Calculated properties

When an In atom (neighbours O at 2.04, 2.15, 2.17, 2.21 and 2.27 Å; nearest metal Ga at 2.97 Å; 2.4 Å from the defect) at an O vacancy (charge +2; the missing O was bonded to 2 In and 1 Ga; nearest metals In at 2.3 Å, Ga at 2.3 Å, In at 2.4 Å, Ga at 3.2 Å and In at 3.4 Å) in In-Ga-O in the amorphous phase (In:Ga at. ratio 3:1) is calculated with r²SCAN (remark: such values missed their lab check, which had only other elements; a learned potential made the glass; includes a lasting rearrangement of the glass), the quadrupole coupling C_Q of ¹¹⁵In is 347 MHz and the field-gradient asymmetry η is 0.57.

We ran RPBE on Nb_3 cluster on the clean Ta-terminated θ-TaN(0001) surface (lowest form found, unreacted with the surface) (remark: the same calculation in r2SCAN+rVV10 missed its lab check) and found that its binding energy per atom against isolated adatoms (positive if bound) is 0.43 eV, its energy to detach one atom as an isolated adatom is 0.44 eV, its energy per atom relative to the bulk metal is 0.35 eV and its binding energy per atom against free atoms (positive if bound) is 6.04 eV.

When a surface Ti atom (bonded to 8 Si, and to I and Ti of the adsorbate; level with the adsorbate-free surface's top heavy atom; one of 2 alike) beside intact adsorbed TiI4 on bare (001) surface of C54-TiSi2 (coverage 0.64 per nm²) is calculated with PBEsol ΔSCF on r2SCAN+rVV10 geometries (remark: its lab check passed, but had no case like this; the thin slab distorts; the surface is metastable, as it has a lower form; partly dissociated, with a bond stretched by over 18%; its calibration, in a metal, may not carry over), the core-level Ti 2p3/2 binding energy (from the Fermi level, calibrated to one measured line) is 453.87 eV.

We ran HSE06 ΔSCF on r2SCAN geometries on a tungsten interstitial in monoclinic hafnium oxide (charge +4, atom: W with 7 O at 1.96 to 2.30 Å and 1 Hf at 2.51 Å, part of the defect) (remark: such values missed their lab check, which had only other elements; the ground state's spin is unsure) and found that its core-level W 4f binding-energy shift (relative to W on Hf's site at charge +2) is -2.14 eV.

We ran RPBE//rev-vdW-DF2 on the splitting of Ir acetylacetonate, Ir(acac)*, into Ir* and acac* on Ir(100) (acac: acetylacetonate) (remark: this method puts whole depositions too far uphill) and found that its reaction energy (each species adsorbed separately) is 0.00 eV.

We ran r2SCAN on HSE06 geometries on manganese replacing silicon in disilicon dinitride oxide in Cmc2_1, No. 36 (charge 0, spin 3/2, about C1 symmetry, nucleus: O with 1 Si at 1.62 Å and 1 Mn at 1.77 Å, 1.77 Å from the atom with the most spin) (remark: in a test radical the isotropic part was over 25% off the all-electron value) and found that its isotropic ¹⁷O hyperfine coupling a is -8.58 MHz and its axial ¹⁷O hyperfine coupling b (A∥ = a + 2b) is -4.68 MHz.

We ran rev-vdW-DF2//r2SCAN+rVV10 on a neutral Be atom on Ga's site in H-passivated GaP(001) with a 2×2 reconstruction (one H on each dimer, 1.18 nm² cell) (remark: r2SCAN+rVV10 missed its lab check; may include the trapping of the dopant's carrier) and found that its segregation energy from the tenth atomic layer to the second atomic layer (negative if favourable) is 0.29 eV, its segregation energy from the tenth atomic layer to the fourth atomic layer (negative if favourable) is -0.14 eV, its segregation energy from the tenth atomic layer to the sixth atomic layer (negative if favourable) is 0.00 eV and its segregation energy from the tenth atomic layer to the eighth atomic layer (negative if favourable) is -0.03 eV.

We ran r2SCAN+rVV10 on the band of the up-and-down vibration of H bonded to three Ru (one mode per cell) at the reacting site after the step Pt(MeCp)Me3 → C9H15Pt* + H* (Pt(MeCp)Me3 dissociates at a C-H bond of the ring's methyl) on Ru(0001), with a quarter layer of O in hcp hollows (2×2) (1.0 nm² cell) (remark: not checked against measurements; the product may have lower forms) and found that its infrared intensity (per cell, field normal to the surface) is 0.0 km/mol.